Relaxed structures from a DFT study of these cases:
- N on Ge's site with added H near the interface of pseudomorphic Si0.5Ge0.5 on Si(001)
- N on Ge's site near the interface of pseudomorphic Si0.5Ge0.5 on Si(001)

They can include metastable forms and reference structures, such as a clean host or a free molecule. Learned potentials proposed many of the starting structures, and made any amorphous part.

A periodic cell (Ge59HNSi180), relaxed in r2SCAN:
241
Lattice="12.174 0 0 0 12.174 0 0 0 33.1968" pbc="T T T"
Ge 7.919 0.598 0.707
Si 11.598 1.82 0.692
Si 3.054 3.028 0.747
Si 6.684 4.273 0.69
Ge 10.352 5.475 0.684
Ge 1.841 6.675 0.733
Si 5.474 7.969 0.704
Ge 9.126 9.165 0.717
Ge 0.638 10.313 0.719
Si 4.277 11.576 0.742
Ge 0.038 0.024 2.128
Si 3.668 1.214 2.127
Ge 7.267 2.459 2.122
Ge 11.011 3.634 2.115
Si 2.429 4.825 2.129
Ge 6.093 6.121 2.074
Ge 9.799 7.323 2.147
Si 1.246 8.502 2.146
Si 4.907 9.769 2.113
Si 8.495 10.965 2.142
Si 1.879 0.619 3.528
Si 5.464 1.798 3.531
Ge 9.142 3.05 3.536
Si 0.642 4.264 3.536
Ge 4.248 5.486 3.515
Si 11.65 7.887 3.536
Ge 3.079 9.153 3.533
Si 6.699 10.367 3.527
Ge 10.333 11.561 3.525
Ge 7.918 6.745 3.552
Si 6.103 0.004 4.912
Si 0.047 6.074 4.904
Si 3.685 7.313 4.928
Si 7.31 8.581 4.929
Ge 11.008 9.707 4.927
Si 2.486 11.013 4.922
Ge 9.743 1.22 5.004
Ge 1.245 2.434 4.956
Ge 4.888 3.63 4.952
Ge 8.519 4.882 4.98
Si 7.871 0.623 6.341
Ge 1.873 6.672 6.322
Ge 5.513 7.905 6.333
Ge 0.66 10.43 6.347
Si 4.293 11.6 6.289
Si 11.596 1.825 6.386
Si 3.065 3.063 6.368
Si 6.709 4.229 6.368
Ge 10.417 5.491 6.362
Ge 9.144 9.116 6.363
Ge 3.696 1.226 7.745
Si 7.279 2.419 7.722
Si 11.021 3.639 7.736
Si 2.511 4.863 7.746
Ge 1.24 8.539 7.743
Ge 4.884 9.792 7.724
Si 0.024 0.05 7.801
Ge 6.141 6.047 7.799
Si 9.744 7.288 7.779
Ge 8.582 11.026 7.77
Si 1.857 0.62 9.146
Ge 9.148 3.022 9.071
Ge 0.674 4.263 9.146
Si 5.514 1.866 9.161
Si 4.284 5.449 9.171
Si 7.991 6.674 9.192
Ge 11.551 7.946 9.177
Ge 3.059 9.17 9.195
Ge 6.732 10.378 9.179
Si 10.415 11.602 9.206
Si 1.331 2.427 10.541
Si 0.081 6.12 10.536
Si 2.422 11.021 10.549
Ge 6.143 0.075 10.603
Ge 9.748 1.261 10.623
Si 4.883 3.645 10.552
Ge 8.573 4.81 10.591
Ge 3.692 7.28 10.583
Ge 7.339 8.493 10.583
Si 10.928 9.771 10.577
Ge 0.571 10.466 11.945
Ge 11.653 1.973 12.009
Si 3.089 3.082 11.963
Ge 6.707 4.172 12.004
Ge 10.508 5.374 11.998
Si 1.848 6.683 11.967
Si 5.513 7.884 11.979
Si 9.162 9.112 11.977
Ge 4.235 11.622 11.962
Si 7.955 0.628 12.063
H 0.377 4.167 12.198
N 11.755 3.901 12.798
Ge 1.203 8.544 13.331
Ge 4.896 9.732 13.341
Si 12.137 0.088 13.439
Si 3.676 1.284 13.359
Si 2.426 4.874 13.384
Ge 6.068 6.063 13.407
Ge 9.722 7.239 13.412
Si 8.588 10.941 13.364
Si 7.455 2.442 13.479
Si 0.407 4.199 14.489
Ge 1.854 0.626 14.75
Si 9.343 3.155 14.707
Ge 5.522 1.845 14.775
Si 4.218 5.452 14.797
Si 7.9 6.616 14.822
Ge 11.544 7.968 14.808
Ge 3.06 9.085 14.783
Ge 6.741 10.376 14.771
Si 10.336 11.594 14.788
Ge 9.658 1.272 16.143
Ge 1.094 2.496 16.08
Ge 12.094 5.981 16.071
Si 6.07 0.002 16.192
Si 4.839 3.661 16.173
Si 8.483 4.78 16.154
Si 3.631 7.245 16.181
Ge 7.302 8.478 16.181
Si 10.923 9.8 16.187
Ge 2.429 10.945 16.199
Si 11.507 1.814 17.549
Si 2.987 3.072 17.49
Si 6.658 4.259 17.539
Si 10.268 5.445 17.531
Si 1.784 6.632 17.495
Si 7.865 0.601 17.564
Si 5.433 7.886 17.557
Si 9.132 9.139 17.565
Si 0.563 10.347 17.563
Si 4.27 11.566 17.565
Si 12.148 0.006 18.913
Si 3.606 1.236 18.873
Si 7.263 2.436 18.909
Si 10.92 3.645 18.906
Si 2.409 4.859 18.904
Si 6.062 6.074 18.916
Si 9.73 7.291 18.898
Si 1.177 8.48 18.867
Si 4.848 9.724 18.912
Si 8.492 10.955 18.919
Si 3.005 9.107 20.244
Si 1.805 0.608 20.262
Si 5.432 1.834 20.258
Si 9.097 3.038 20.27
Si 0.579 4.252 20.263
Si 4.234 5.471 20.272
Si 7.896 6.694 20.263
Si 11.548 7.894 20.266
Si 6.673 10.332 20.278
Si 10.321 11.566 20.273
Si 6.053 -0.001 21.617
Si 9.713 1.216 21.635
Si 1.196 2.431 21.628
Si 4.843 3.65 21.637
Si 8.502 4.868 21.63
Si 12.159 6.076 21.634
Si 3.627 7.299 21.627
Si 7.288 8.511 21.636
Si 10.94 9.731 21.622
Si 2.41 10.943 21.612
Si 7.883 0.605 22.986
Si 11.545 1.823 22.992
Si 3.02 3.04 22.995
Si 6.677 4.258 22.992
Si 10.33 5.473 22.993
Si 1.808 6.69 22.995
Si 5.458 7.905 22.99
Si 9.117 9.124 22.992
Si 0.59 10.344 22.986
Si 4.236 11.553 22.982
Si 3.634 1.209 24.347
Si 4.855 9.734 24.349
Si 8.505 10.954 24.349
Si 7.289 2.432 24.353
Si 10.943 3.65 24.357
Si 2.42 4.867 24.358
Si 6.071 6.083 24.356
Si 9.728 7.301 24.357
Si 1.202 8.521 24.353
Si 12.158 12.171 24.352
Si 1.812 0.608 25.713
Si 5.464 1.82 25.71
Si 9.118 3.038 25.717
Si 0.595 4.262 25.72
Si 4.249 5.472 25.719
Si 7.902 6.691 25.717
Si 11.554 7.913 25.72
Si 3.031 9.128 25.712
Si 6.682 10.342 25.712
Si 10.332 11.564 25.714
Si 9.733 1.216 27.082
Si 1.212 2.437 27.078
Si 4.864 3.646 27.078
Si 8.515 4.865 27.081
Si 12.167 6.09 27.084
Si 3.642 7.302 27.075
Si 7.296 8.518 27.077
Si 10.947 9.741 27.081
Si 2.429 10.958 27.073
Si 6.079 12.17 27.074
Si 7.904 0.606 28.44
Si 11.564 1.826 28.442
Si 3.04 3.044 28.442
Si 6.691 4.253 28.443
Si 10.341 5.476 28.444
Si 1.822 6.699 28.445
Si 5.47 7.906 28.435
Si 9.121 9.131 28.443
Si 0.607 10.353 28.436
Si 4.255 11.565 28.437
Si 0.013 0.004 29.804
Si 3.652 1.218 29.803
Si 7.3 2.428 29.81
Si 10.961 3.651 29.807
Si 2.44 4.874 29.805
Si 6.08 6.082 29.801
Si 9.73 7.304 29.804
Si 1.219 8.533 29.802
Si 4.869 9.735 29.791
Si 8.52 10.961 29.807
Si 1.84 0.607 31.179
Si 5.469 1.829 31.176
Si 9.134 3.037 31.165
Si 0.622 4.255 31.166
Si 4.263 5.481 31.178
Si 7.901 6.696 31.165
Si 11.563 7.919 31.154
Si 3.052 9.135 31.165
Si 6.687 10.35 31.159
Si 10.359 11.572 31.157
Si 9.775 1.222 32.529
Si 1.244 2.437 32.544
Si 8.494 4.857 32.515
Si 0.013 6.094 32.499
Si 3.676 7.321 32.533
Si 7.286 8.526 32.523
Si 10.965 9.748 32.51
Si 2.481 10.96 32.54
Si 6.065 12.167 32.525
Si 4.856 3.652 32.55

A periodic cell (Ge59HNSi180, charge +1, net moment 1 μB), relaxed in r2SCAN:
241
Lattice="12.174 0 0 0 12.174 0 0 0 33.1968" pbc="T T T"
Ge 7.919 0.599 0.704
Si 11.599 1.821 0.689
Si 3.054 3.027 0.744
Si 6.685 4.273 0.688
Ge 10.353 5.476 0.68
Ge 1.842 6.676 0.729
Si 5.474 7.97 0.702
Ge 9.126 9.166 0.714
Ge 0.639 10.312 0.715
Si 4.278 11.576 0.74
Ge 0.038 0.024 2.123
Si 3.667 1.214 2.125
Ge 7.265 2.459 2.118
Ge 11.01 3.634 2.11
Si 2.428 4.824 2.124
Ge 6.093 6.121 2.07
Ge 9.799 7.324 2.141
Si 1.246 8.502 2.142
Si 4.907 9.768 2.111
Si 8.494 10.966 2.139
Si 1.878 0.617 3.524
Si 5.463 1.798 3.527
Ge 9.142 3.05 3.529
Si 0.641 4.263 3.53
Ge 4.247 5.484 3.508
Ge 7.918 6.745 3.546
Si 11.649 7.887 3.53
Ge 3.078 9.152 3.529
Si 6.697 10.367 3.524
Ge 10.332 11.562 3.519
Si 6.1 0.005 4.908
Ge 1.242 2.433 4.948
Ge 4.885 3.63 4.947
Si 0.044 6.073 4.896
Si 3.682 7.309 4.921
Si 7.31 8.58 4.923
Ge 11.007 9.707 4.92
Si 2.483 11.01 4.917
Ge 9.742 1.221 4.997
Ge 8.517 4.881 4.971
Si 7.871 0.622 6.333
Ge 1.868 6.67 6.314
Ge 5.511 7.902 6.321
Ge 0.658 10.428 6.343
Si 4.288 11.601 6.284
Si 11.594 1.824 6.378
Si 3.06 3.063 6.362
Si 6.708 4.229 6.359
Ge 10.414 5.49 6.353
Ge 9.145 9.115 6.356
Ge 3.687 1.227 7.74
Si 7.277 2.418 7.713
Si 11.019 3.639 7.726
Si 2.502 4.863 7.74
Ge 1.236 8.534 7.737
Ge 4.879 9.787 7.709
Si 0.023 0.05 7.794
Ge 6.14 6.045 7.789
Si 9.743 7.286 7.771
Ge 8.582 11.026 7.761
Si 1.849 0.621 9.146
Si 5.51 1.864 9.148
Ge 9.147 3.019 9.061
Ge 0.664 4.26 9.145
Si 4.277 5.452 9.154
Si 7.99 6.675 9.183
Ge 11.546 7.941 9.174
Ge 3.057 9.171 9.183
Ge 6.728 10.369 9.159
Si 10.416 11.599 9.197
Si 1.319 2.43 10.546
Si 4.869 3.646 10.528
Si 0.079 6.114 10.539
Si 2.421 11.019 10.54
Ge 6.131 0.061 10.577
Ge 9.749 1.262 10.614
Ge 8.578 4.807 10.581
Ge 3.691 7.281 10.57
Ge 7.336 8.492 10.572
Si 10.928 9.77 10.569
Ge 0.574 10.459 11.933
Si 7.95 0.595 12.027
Ge 11.649 1.96 12.022
Si 3.088 3.076 11.954
Ge 6.686 4.2 11.971
Ge 10.501 5.391 12.004
Si 1.849 6.692 11.959
Si 5.51 7.889 11.968
Si 9.159 9.114 11.964
Ge 4.234 11.616 11.953
H 0.3 4.147 12.28
N 11.701 3.888 12.905
Si 3.659 1.273 13.347
Ge 1.211 8.548 13.33
Ge 4.895 9.732 13.336
Si 12.143 0.071 13.437
Si 7.351 2.404 13.389
Si 2.473 4.891 13.359
Ge 6.071 6.074 13.4
Ge 9.728 7.258 13.411
Si 8.581 10.933 13.359
Si 0.513 4.234 14.506
Ge 1.853 0.615 14.752
Ge 5.483 1.831 14.787
Si 9.051 3.05 14.838
Si 4.237 5.464 14.801
Si 7.898 6.646 14.805
Ge 11.554 7.972 14.805
Ge 3.066 9.087 14.783
Ge 6.738 10.374 14.767
Si 10.343 11.566 14.771
Ge 1.117 2.491 16.082
Ge 12.112 5.996 16.076
Ge 9.697 1.209 16.174
Si 4.844 3.668 16.172
Si 8.476 4.853 16.185
Si 3.638 7.252 16.184
Ge 7.302 8.489 16.188
Si 10.932 9.793 16.194
Ge 2.438 10.943 16.203
Si 6.075 12.17 16.191
Si 3 3.075 17.501
Si 10.296 5.449 17.542
Si 1.797 6.639 17.504
Si 7.858 0.594 17.579
Si 11.532 1.827 17.56
Si 6.65 4.261 17.555
Si 5.437 7.891 17.562
Si 9.138 9.139 17.568
Si 0.572 10.349 17.566
Si 4.276 11.568 17.572
Si 12.157 0.006 18.918
Si 3.615 1.237 18.879
Si 7.274 2.439 18.916
Si 10.925 3.646 18.918
Si 2.414 4.862 18.91
Si 6.064 6.083 18.927
Si 9.736 7.295 18.904
Si 1.183 8.485 18.874
Si 4.853 9.727 18.918
Si 8.499 10.949 18.929
Si 1.812 0.611 20.267
Si 5.439 1.836 20.264
Si 9.103 3.04 20.28
Si 0.587 4.254 20.27
Si 4.237 5.472 20.28
Si 7.902 6.694 20.269
Si 11.554 7.897 20.271
Si 3.011 9.11 20.251
Si 6.675 10.334 20.285
Si 10.329 11.569 20.278
Si 6.059 0.001 21.622
Si 9.718 1.217 21.641
Si 1.201 2.432 21.634
Si 4.849 3.652 21.643
Si 8.507 4.871 21.637
Si 12.163 6.079 21.639
Si 3.632 7.302 21.633
Si 7.294 8.513 21.642
Si 10.945 9.733 21.627
Si 2.415 10.945 21.617
Si 7.888 0.606 22.991
Si 11.55 1.825 22.997
Si 3.024 3.041 22.999
Si 6.681 4.26 22.998
Si 10.335 5.475 22.998
Si 1.813 6.692 23
Si 5.463 7.906 22.994
Si 9.122 9.126 22.996
Si 0.594 10.346 22.99
Si 4.24 11.556 22.986
Si 3.638 1.211 24.352
Si 7.293 2.433 24.357
Si 10.947 3.651 24.361
Si 2.424 4.868 24.362
Si 6.075 6.085 24.361
Si 9.732 7.303 24.36
Si 1.206 8.523 24.356
Si 4.859 9.736 24.352
Si 8.509 10.955 24.353
Si 12.162 12.172 24.356
Si 1.815 0.609 25.716
Si 5.467 1.821 25.714
Si 9.122 3.04 25.72
Si 0.599 4.264 25.723
Si 4.252 5.474 25.721
Si 7.906 6.692 25.72
Si 11.558 7.915 25.722
Si 3.035 9.13 25.714
Si 6.686 10.343 25.715
Si 10.336 11.565 25.717
Si 9.736 1.217 27.084
Si 1.215 2.438 27.081
Si 4.867 3.647 27.08
Si 8.518 4.866 27.083
Si 12.169 6.091 27.086
Si 3.645 7.304 27.077
Si 7.299 8.52 27.079
Si 10.949 9.742 27.083
Si 2.432 10.959 27.075
Si 6.082 12.171 27.076
Si 7.906 0.607 28.441
Si 11.567 1.827 28.443
Si 3.043 3.045 28.443
Si 6.693 4.254 28.444
Si 10.344 5.477 28.445
Si 1.825 6.7 28.445
Si 5.473 7.907 28.436
Si 9.123 9.132 28.444
Si 0.609 10.353 28.437
Si 4.257 11.566 28.438
Si 0.015 0.005 29.804
Si 3.654 1.219 29.803
Si 7.302 2.429 29.81
Si 10.963 3.652 29.807
Si 2.442 4.875 29.805
Si 6.082 6.082 29.801
Si 9.732 7.304 29.804
Si 1.221 8.534 29.802
Si 4.87 9.736 29.791
Si 8.521 10.962 29.807
Si 1.842 0.607 31.177
Si 5.471 1.83 31.175
Si 9.135 3.038 31.164
Si 0.624 4.256 31.165
Si 4.264 5.481 31.178
Si 7.902 6.697 31.164
Si 11.565 7.92 31.153
Si 3.054 9.136 31.164
Si 6.688 10.35 31.158
Si 10.361 11.573 31.156
Si 9.775 1.223 32.527
Si 1.245 2.437 32.541
Si 4.856 3.652 32.548
Si 8.495 4.858 32.513
Si 0.015 6.095 32.496
Si 3.677 7.322 32.531
Si 7.287 8.526 32.521
Si 10.966 9.748 32.508
Si 2.482 10.961 32.538
Si 6.065 12.167 32.524

A periodic cell (Ge59HNSi180, charge +1, net moment 1 μB), relaxed in r2SCAN:
241
Lattice="12.174 0 0 0 12.174 0 0 0 33.1968" pbc="T T T"
Ge 7.916 0.585 0.707
Si 11.596 1.806 0.691
Si 6.679 4.258 0.685
Ge 10.351 5.461 0.678
Ge 1.84 6.66 0.729
Si 5.472 7.955 0.702
Ge 9.126 9.152 0.711
Ge 0.639 10.297 0.717
Si 4.275 11.562 0.743
Si 3.048 3.009 0.751
Ge 0.036 0.006 2.125
Si 3.658 1.192 2.134
Ge 7.259 2.444 2.118
Ge 11.006 3.618 2.11
Si 2.423 4.808 2.127
Ge 6.083 6.1 2.067
Ge 9.796 7.306 2.137
Si 1.243 8.482 2.142
Si 4.906 9.751 2.112
Si 8.494 10.947 2.137
Si 1.87 0.586 3.537
Si 5.457 1.782 3.528
Ge 9.139 3.027 3.528
Si 0.636 4.242 3.532
Ge 4.241 5.464 3.514
Ge 7.914 6.714 3.533
Si 11.646 7.861 3.528
Ge 3.079 9.125 3.528
Si 6.701 10.343 3.523
Ge 10.333 11.536 3.519
Si 0.037 6.048 4.9
Si 3.676 7.287 4.93
Si 7.307 8.54 4.911
Ge 11.003 9.676 4.919
Si 2.473 10.966 4.928
Si 6.102 12.159 4.899
Ge 9.742 1.196 4.992
Ge 1.237 2.41 4.951
Ge 4.877 3.61 4.954
Ge 8.515 4.859 4.969
Si 7.873 0.595 6.327
Ge 1.858 6.645 6.321
Ge 5.515 7.874 6.322
Ge 9.142 9.056 6.342
Si 4.29 11.574 6.266
Si 11.591 1.793 6.378
Si 3.051 3.039 6.368
Si 6.708 4.204 6.358
Ge 10.411 5.453 6.359
Ge 0.649 10.362 6.363
Ge 3.685 1.191 7.726
Si 7.293 2.398 7.71
Si 11.01 3.603 7.735
Si 2.482 4.84 7.747
Ge 4.879 9.767 7.694
Ge 8.563 10.963 7.72
Si 0.025 0.008 7.778
Ge 6.146 6.019 7.795
Si 9.743 7.242 7.786
Ge 1.193 8.461 7.794
Si 1.851 0.585 9.13
Si 5.516 1.833 9.12
Ge 9.152 2.984 9.086
Si 4.27 5.434 9.14
Si 10.405 11.5 9.125
Ge 0.655 4.215 9.159
Si 7.996 6.641 9.201
Ge 3.053 9.16 9.16
Ge 6.719 10.35 9.155
Ge 11.514 7.804 9.275
Ge 9.767 1.141 10.527
Si 1.301 2.383 10.527
Si 4.885 3.624 10.489
Ge 3.703 7.282 10.539
Si 2.424 10.993 10.535
Ge 6.137 0.054 10.578
Ge 8.606 4.789 10.623
Ge 7.334 8.479 10.572
Si 10.926 9.721 10.564
Si 0.023 5.938 10.691
Ge 11.634 1.816 11.898
Si 3.111 2.999 11.884
Ge 6.671 4.206 11.95
Si 1.847 6.711 11.915
Ge 0.589 10.388 11.919
Ge 4.234 11.613 11.947
Si 7.975 0.612 11.999
Si 5.497 7.892 11.967
Si 9.138 9.156 11.965
Ge 10.416 5.285 12.26
Si 2.627 4.912 13.148
Ge 1.206 8.513 13.346
Ge 4.893 9.739 13.335
Si 12.168 0.026 13.359
Si 3.714 1.282 13.357
Si 7.469 2.465 13.356
Ge 6.036 6.071 13.394
Ge 9.668 7.313 13.402
Si 8.58 10.973 13.359
H 1.161 4.453 13.739
N 10.71 4.021 13.859
Ge 1.841 0.656 14.708
Si 9.29 3.27 14.676
Si 10.369 11.613 14.742
Ge 5.577 1.877 14.761
Si 12.146 4.218 14.83
Si 4.186 5.462 14.822
Si 7.859 6.691 14.819
Ge 11.507 8.009 14.802
Ge 3.054 9.117 14.783
Ge 6.735 10.408 14.762
Ge 9.745 1.33 16.076
Ge 1.089 2.486 16.119
Si 6.088 0.035 16.183
Si 4.848 3.671 16.168
Si 8.479 4.893 16.174
Ge 12.113 6.141 16.203
Si 3.623 7.287 16.189
Ge 7.286 8.534 16.198
Si 10.928 9.847 16.189
Ge 2.43 10.994 16.19
Si 7.904 0.673 17.509
Si 2.994 3.102 17.498
Si 6.658 4.291 17.54
Si 11.517 1.83 17.594
Si 10.265 5.505 17.586
Si 1.823 6.703 17.569
Si 5.429 7.921 17.565
Si 9.137 9.18 17.563
Si 0.573 10.384 17.565
Si 4.278 11.608 17.557
Si 12.148 0.017 18.943
Si 3.607 1.264 18.879
Si 7.277 2.468 18.9
Si 10.919 3.677 18.926
Si 2.419 4.884 18.923
Si 6.066 6.11 18.92
Si 9.716 7.35 18.934
Si 1.19 8.544 18.907
Si 4.845 9.766 18.912
Si 8.51 11.016 18.892
Si 1.81 0.636 20.274
Si 5.442 1.861 20.252
Si 9.096 3.066 20.282
Si 0.584 4.278 20.276
Si 4.246 5.495 20.283
Si 7.889 6.729 20.282
Si 11.552 7.931 20.285
Si 3.019 9.156 20.27
Si 6.683 10.38 20.256
Si 10.319 11.588 20.289
Si 6.056 0.028 21.616
Si 9.713 1.241 21.644
Si 1.198 2.455 21.639
Si 4.854 3.672 21.641
Si 8.502 4.897 21.64
Si 12.162 6.104 21.643
Si 3.634 7.329 21.632
Si 7.287 8.557 21.635
Si 10.936 9.758 21.642
Si 2.415 10.979 21.635
Si 7.884 0.625 22.992
Si 11.546 1.843 23
Si 3.027 3.06 22.998
Si 6.681 4.279 23.002
Si 10.334 5.494 23
Si 1.815 6.713 23
Si 5.463 7.936 22.993
Si 9.114 9.145 23.003
Si 0.591 10.368 22.998
Si 4.245 11.582 22.992
Si 12.157 0.017 24.362
Si 3.638 1.232 24.357
Si 7.291 2.449 24.36
Si 10.944 3.668 24.363
Si 2.425 4.886 24.361
Si 6.074 6.107 24.358
Si 9.727 7.318 24.363
Si 1.203 8.54 24.359
Si 4.855 9.757 24.357
Si 8.503 10.973 24.357
Si 1.815 0.622 25.719
Si 5.467 1.835 25.719
Si 9.121 3.05 25.723
Si 0.599 4.275 25.722
Si 4.253 5.489 25.72
Si 7.904 6.702 25.723
Si 11.555 7.926 25.723
Si 3.032 9.143 25.718
Si 6.683 10.355 25.72
Si 10.332 11.577 25.721
Si 6.078 0.007 27.08
Si 9.732 1.226 27.088
Si 1.212 2.449 27.082
Si 4.865 3.659 27.082
Si 8.514 4.873 27.085
Si 12.167 6.099 27.086
Si 3.642 7.314 27.078
Si 7.296 8.528 27.083
Si 10.945 9.751 27.084
Si 2.427 10.969 27.077
Si 7.904 0.61 28.444
Si 11.566 1.831 28.445
Si 3.042 3.05 28.444
Si 6.692 4.257 28.448
Si 10.343 5.479 28.446
Si 1.823 6.704 28.446
Si 5.47 7.909 28.438
Si 9.121 9.135 28.447
Si 0.606 10.357 28.439
Si 4.254 11.569 28.44
Si 0.011 0.006 29.807
Si 3.65 1.22 29.804
Si 7.297 2.429 29.814
Si 10.959 3.652 29.809
Si 2.439 4.876 29.806
Si 6.078 6.082 29.804
Si 9.729 7.304 29.805
Si 1.218 8.534 29.803
Si 4.867 9.736 29.793
Si 8.518 10.962 29.81
Si 1.84 0.602 31.18
Si 5.467 1.823 31.177
Si 9.133 3.032 31.166
Si 0.622 4.25 31.165
Si 4.261 5.474 31.18
Si 7.901 6.691 31.165
Si 11.564 7.914 31.153
Si 3.051 9.13 31.165
Si 6.685 10.345 31.16
Si 10.359 11.569 31.158
Si 9.771 1.215 32.53
Si 1.241 2.429 32.544
Si 8.49 4.85 32.513
Si 0.012 6.086 32.496
Si 3.673 7.313 32.531
Si 7.284 8.518 32.521
Si 10.965 9.74 32.508
Si 2.479 10.952 32.54
Si 6.061 12.159 32.526
Si 4.849 3.64 32.551
